DFT results

Calculations on the gas-phase dissociative ionization e⁻ + BF2Br → BFBr⁺ + F + 2 e⁻ with CCSD(T)//ωB97X-D3(BJ) (remark: not checked against measurements) yield a thermochemical threshold energy at 0 K of 14.86 eV. Calculations on the electron-attachment-induced cleavage of vapor-phase BCl2Br into neutral BCl2 and the atomic bromine anion with r2SCAN-D4//ωB97X-D3(BJ) (remark: not checked against measurements) yield a thermochemical threshold energy at 0 K of 0.84 eV. With r2SCAN-D4//ωB97X-D3(BJ), we obtain for the EI fragmentation Ni(C2H4)(CO)3 + e⁻ → [CO]⁺ + Ni(C2H4)(CO)2 + 2e⁻ (gas phase) (remark: not checked against measurements) a thermochemical threshold energy at 0 K of 14.79 eV. Calculations on the gas-phase dissociative ionization e⁻ + GeH2Ph → GeHPh + H⁺ + 2 e⁻ with ωB97M-V//ωB97X-D3(BJ) (remark: not checked against measurements) yield a thermochemical threshold energy at 0 K of 15.68 eV. Calculations on the gas-phase dissociative electron attachment e⁻ + In(allyl)Me → In(allyl) + CH3⁻ with B2GP-PLYP-D3(BJ)//ωB97X-D3(BJ) (remark: not checked against measurements; a structure keeps a stray imaginary mode) yield a thermochemical threshold energy at 0 K of 0.76 eV. With B2GP-PLYP-D3(BJ)//ωB97X-D3(BJ), we obtain for dissociative ionization of gaseous Mo(NH2)2 to Mo(NH2)⁺ + NH2 + 2e⁻ by electron impact (remark: not checked against measurements) a thermochemical threshold energy at 0 K of 10.39 eV. With r2SCAN-D4//ωB97X-D3(BJ), we obtain for the gas-phase dissociative electron attachment e⁻ + Nb(NtBu)Br → Nb(NtBu)⁻ + Br (remark: not checked against measurements) a thermochemical threshold energy at 0 K of 3.43 eV. Calculations on the gas-phase ion-pair formation e⁻ + As(NH2)3 → As(NH2)2⁺ + NH2⁻ + e⁻ with r2SCAN-D4//ωB97X-D3(BJ) (remark: not checked against measurements) yield a thermochemical threshold energy at 0 K of 8.65 eV. With r2SCAN-D4//ωB97X-D3(BJ), we obtain for the gas-phase DEA pathway of FeBr2(CO)2 with FeBr2(CO)⁻ as the ionic fragment and CO as the neutral fragment (remark: not checked against measurements) a thermochemical threshold energy at 0 K of -2.09 eV. Calculations on the gas-phase dissociative electron attachment e⁻ + TeO2F → TeOF + O⁻ with B2GP-PLYP-D3(BJ)//ωB97X-D3(BJ) (remark: not checked against measurements) yield a thermochemical threshold energy at 0 K of 1.01 eV. With B2GP-PLYP-D3(BJ)//ωB97X-D3(BJ), we obtain for the gas-phase dissociative electron attachment e⁻ + PHMe → PMe⁻ + H (remark: not checked against measurements) a thermochemical threshold energy at 0 K of 2.59 eV. With PBE0-D3(BJ)//ωB97X-D3(BJ), we obtain for the gas-phase DEA pathway of AcOH with CH3CO⁻ as the ionic fragment and OH as the neutral fragment (parent molecule: acetic acid) (remark: not checked against measurements) a thermochemical threshold energy at 0 K of 4.35 eV. Calculations on the gas-phase dissociative ionization e⁻ + iPrCpH → C7H9⁺ (SMILES C[CH]C1=CC=CC1) + CH3 + 2 e⁻ (parent molecule: 1-isopropylcyclopentadiene) with CCSD(T)//ωB97X-D3(BJ) yield a thermochemical threshold energy at 0 K of 9.55 eV. Calculations on the gas-phase dissociative ionization e⁻ + Nb(vinyl)F4 → Nb(vinyl)F3 + F⁺ + 2 e⁻ with PBE0-D3(BJ)//ωB97X-D3(BJ) (remark: not checked against measurements) yield a thermochemical threshold energy at 0 K of 22.60 eV. Calculations on the gas-phase dissociative ionization e⁻ + LaH(vinyl)2 → La(vinyl)2 + H⁺ + 2 e⁻ with ωB97M-V//ωB97X-D3(BJ) (remark: not checked against measurements) yield a thermochemical threshold energy at 0 K of 16.53 eV. Calculations on the gas-phase dissociative ionization e⁻ + BMe2(SiCl3) → BMe(SiCl3)⁺ + CH3 + 2 e⁻ with PBE0-D3(BJ)//ωB97X-D3(BJ) (remark: not checked against measurements) yield a thermochemical threshold energy at 0 K of 11.31 eV. Calculations on the gas-phase dissociative electron attachment e⁻ + Ti(NH2)3(NMe2) → Ti(NH2)2(NMe2)⁻ + NH2 with r2SCAN-D4//ωB97X-D3(BJ) (remark: not checked against measurements; a ground state's spin is unsure) yield a thermochemical threshold energy at 0 K of 3.79 eV. With r2SCAN-D4//ωB97X-D3(BJ), we obtain for the gas-phase dissociative ionization e⁻ + Si(NMe2)3(OH) → Si(NMe2)3 + OH⁺ + 2 e⁻ (remark: not checked against measurements) a thermochemical threshold energy at 0 K of 18.43 eV. With B2GP-PLYP-D3(BJ)//ωB97X-D3(BJ), we obtain for the EI fragmentation In(SiCl3)Cl2 + e⁻ → [SiCl3]⁺ + InCl2 + 2e⁻ (gas phase) (remark: not checked against measurements) a thermochemical threshold energy at 0 K of 10.38 eV. With ωB97M-V//ωB97X-D3(BJ), we obtain for the gas-phase ion-pair formation e⁻ + AlHEt2 → AlEt2⁺ + H⁻ + e⁻ (remark: not checked against measurements) a thermochemical threshold energy at 0 K of 8.81 eV. Calculations on electron-impact ion-pair formation from gas-phase PO(OH)2 yielding PO(OH)⁺ and OH⁻ with PBE0-D3(BJ)//ωB97X-D3(BJ) (remark: not checked against measurements) yield a thermochemical threshold energy at 0 K of 11.71 eV. With B2GP-PLYP-D3(BJ)//ωB97X-D3(BJ), we obtain for the gas-phase dissociative ionization e⁻ + BCl2(OMe) → BCl(OMe) + Cl⁺ + 2 e⁻ (remark: not checked against measurements) a thermochemical threshold energy at 0 K of 17.96 eV. With B2GP-PLYP-D3(BJ)//ωB97X-D3(BJ), we obtain for the gas-phase dissociative ionization e⁻ + SeH(OEt) → Se(OEt) + H⁺ + 2 e⁻ (remark: not checked against measurements) a thermochemical threshold energy at 0 K of 16.44 eV. Calculations on the gas-phase dissociative electron attachment e⁻ + CH3CO → CH2=C=O⁻ + H (parent molecule: acetyl radical) with PBE0-D3(BJ)//ωB97X-D3(BJ) (remark: not checked against measurements) yield a thermochemical threshold energy at 0 K of 2.01 eV.